First-principles data

Calculations on SnGe4C (P3m1) with GGA-PBEsol yield a density of states within about 0.4 eV of the Fermi level of 0.201 states/eV per atom.
Calculations on BaZrAl$_4$Ge$_4$ (P2/m, No. 10) with GGA-PBE yield a density of states within about 0.4 eV of the Fermi level of 0.386 states/eV per atom.
Calculations on the Ge$_\text{C}$ defect (next to 3 Ti and 3 Zr) in TiZrCN (R3m, No. 160) (substituted fraction x = 1/8) with GGA-PBEsol yield a density of states within about 0.4 eV of the Fermi level of 0.350 states/eV per atom.
With GGA-PBEsol, we obtain for the H$_\text{i}$[0] defect in HfTh$_3$Pd$_{12}$ (P$\bar{3}$m1, No. 164) (32-atom host supercell) a density of states within about 0.4 eV of the Fermi level of 0.246 states/eV per atom.
Calculations on the Nb$_\text{Ti}$ defect (site 2 of 2) in WTi$_4$C$_5$ (R$\bar{3}$m, No. 166) (x_Nb = 25%) with GGA-PBE yield a density of states within about 0.4 eV of the Fermi level of 0.316 states/eV per atom.
With rev-vdW-DF2, we obtain for TaW$_3$Se$_8$ (P$\bar{6}$m2, No. 187) (remark: doubtful) a density of states within about 0.4 eV of the Fermi level of 0.201 states/eV per atom.
With GGA-PBEsol, we obtain for the Vac$_\text{Sb}$[0] defect (site 2 of 5) in ordered In$_{0.8}$Ga$_{0.2}$Sb (R3m, No. 160) (30-atom host supercell) a density of states within about 0.4 eV of the Fermi level of 0.233 states/eV per atom.
With GGA-PBE, we obtain for the Vac$_\text{Si}$[0] defect in ordered WSi$_{0.5}$Ge$_{0.5}$ (Pmm2, No. 25) (32-atom host supercell) a density of states within about 0.4 eV of the Fermi level of 0.453 states/eV per atom.
Calculations on Sn substituting for Ti in TiSe (Pnma) (12.5% Sn) with GGA-PBEsol yield a density of states within about 0.4 eV of the Fermi level of 0.639 states/eV per atom.
Calculations on the Ru$_\text{Fe}$ defect (site 1 of 2) in NiFe (Cmmm, No. 65) (substituted fraction x = 1/18) with GGA-PBE yield a density of states within about 0.4 eV of the Fermi level of 0.928 states/eV per atom, a spin polarisation near the Fermi level of -43.63 % and a largest spin moment on one atom of 2.713 μB.
Calculations on Ta substituting for Ti in TiNbGe4 (F222) (25% Ta) with r²SCAN yield a density of states within about 0.4 eV of the Fermi level of 0.348 states/eV per atom.
With PBE+D3(BJ), we obtain for the Vac$_\text{Hf}$[0] defect (site 1 of 3) in Hf$_3$NbS$_8$ (P2/m, No. 10) (24-atom host supercell) a density of states within about 0.4 eV of the Fermi level of 0.556 states/eV per atom.
Calculations on the Vac$_\text{C}$[0] defect (next to 3 Al and 3 Zr) in Al$_4$Zr$_2$C$_5$ (R$\bar{3}$m, No. 166) (44-atom host supercell) with GGA-PBEsol yield a density of states within about 0.4 eV of the Fermi level of 0.163 states/eV per atom.
With DFT-LDA, we obtain for ZrAs (Fm-3m) a density of states within about 0.4 eV of the Fermi level of 0.520 states/eV per atom.
Calculations on the Sn$_\text{Ni}$ defect in pyrite-type nickel disulphide (Pa$\bar{3}$, No. 205) (substituted fraction x = 1/8) with GGA-PBE yield a density of states within about 0.4 eV of the Fermi level of 0.684 states/eV per atom.
Calculations on 1T-titanium(IV) sulfide with r²SCAN (remark: doubtful: the average over energy may be far from the value at the Fermi level itself, and can even change the other way) yield a density of states within about 0.4 eV of the Fermi level of 0.128 states/eV per atom.